Calculated properties

At the r²SCAN+rVV10 level, the reaction Hf(NMe2)4 → C8H23HfN4* + H* (by C-H scission; Hf(NMe2)4 = tetrakis(dimethylamido)hafnium) at a full inhibitor layer of butanethiol (bound by BuSH → C4H9S* + H*; 4.4 per nm²), less one molecule per cell, on bare NiSi(010), in the setting Pnma, whose b is the shortest axis (1.13 nm² cell) (remark: the inhibitors move aside, over an unknown barrier; the reference layer relaxed to a lower form; the slab has a lower form) shows a Bader charge on the reacting Ni atom in the transition state of -0.30 e, a Bader charge on the reacting Si atom in the transition state of 0.42 e, a Bader charge on the reacting C atom in the transition state of 0.46 e and a Bader charge on the reacting H atom in the transition state of -0.22 e.